Q: What does r²SCAN+rVV10 give for Cs₂Na₂NpSe₄ (C2/m, no. 12)?
A: The theoretical bandgap energy is 0.76 eV.

Task: estimate the r²SCAN + SOC result for ZnScAlO₄ (Imma, no. 74).
Answer: VB spin splitting 0.00 meV, valence-band linear Rashba/Dresselhaus spin-splitting coefficient 0.00 eV Å, energy separation of the spin-split conduction bands 0.00 meV and linear spin-splitting coefficient of the conduction band 0.00 eV Å

Task: estimate the r²SCAN+U+rVV10 result for CeFe2Cl8 (C2/m).
Answer: enthalpy of formation -1.55 eV per atom

Q: What does r²SCAN+rVV10 give for Tl₂HgZnCl₆ (C2/m, no. 12)?
A: The theoretical bandgap energy is 2.15 eV.

Q: What does r²SCAN+rVV10 give for Tl₃CeAc₂Te₆ (C2/m, no. 12)?
A: The E_VBM − E_VBM(opposite spin) is 0.05 eV and the width of the fully spin-polarized energy window above the CBM is 0.33 eV.

Q: What does r²SCAN+rVV10 give for SnCl₂·2H₂O (P2₁/c, no. 14)?
A: The first-neighbor distance r(O–H) is 0.97 Å, the first-neighbor distance r(Sn–O) is 2.31 Å, the first-neighbor distance r(H–Cl) is 2.35 Å and the first-neighbor distance r(Sn–Cl) is 2.53 Å.

Q: What does r²SCAN shifted to the HSE06 gap give for Sr₄Tc₃O₁₀ (I4/mmm, no. 139)?
A: The absorption threshold for vertical transitions at α = 1 μm⁻¹ is 3.24 eV, the theoretical blueshift of the absorption onset from the bandgap is 0.41 eV, the absorption threshold for vertical transitions at α = 10 μm⁻¹ is 3.33 eV, the absorption coefficient at 589 nm from direct transitions is 0.00 per μm and the ideal solar conversion efficiency of a 0.5 micron thick PV cell without phonon-assisted absorption is 2.4 %.

Q: What does r2SCAN give for Ti₃PtN (Imma, no. 74)?
A: The first-neighbor distance r(Ti–N) is 2.06 Å and the first-neighbor distance r(Ti–Pt) is 2.58 Å.

Task: estimate the r2SCAN result for Li3Ce2NpS6 (C2/m).
Answer: electron effective mass for density of states calculations 1.2 m₀, electron effective density of states (Nc) at room temperature 3.2e+19 cm⁻³, CB1–CB2 separation within the CBM spin channel 0.00 eV, valence band DOS mass 24 m₀, Nv at room temperature 2.9e+21 cm⁻³ and energy separation to the next valence band of the same spin 0.02 eV

Q: What does r²SCAN shifted to the HSE06 gap give for K₃NaTc₂O₈ (C2/m, no. 12)?
A: The static index of refraction (electronic only) is 1.92, the optical permittivity ε_opt is 3.68, the optical birefringence (λ → ∞) is 0.038, the birefringence at a wavelength of 589 nm is 1.437, the absorption threshold for vertical transitions at α = 1 μm⁻¹ is 1.57 eV and the theoretical blueshift of the absorption onset from the bandgap is 0.01 eV.

Q: What does r2SCAN give for TaRh₄Zn₃ (P4/mmm, no. 123)?
A: The CIE 1976 lightness is 78, the CIE a* is -3, the b* value is 0.00 and the C*ab is 3.

Q: What does r2SCAN give for Tl₆Si₂O₇ (P-3, no. 147)?
A: The effective mass of holes in the a–b plane is 0.80 m₀ and the hole effective mass along c is 7.8 m₀.